Computed values

Compound; System; Theory; Interatomic distance from Co to the ligand's O donor atom [angstrom]; Co–OH bond length [angstrom]; Shortest Co–Ow bond distance [angstrom]; Greatest cobalt–oxygen bond length to an aqua ligand [angstrom]
aqueous [Co(H3SiO4)(OH)(H2O)4]; "octahedral, quartet, ligand bound by 1 O, protonated at O ×3; ligand, in any protonation state: silicate"; B3LYP-D4/C-PCM with no outer waters; 2.042; 2.016; 2.194; 2.229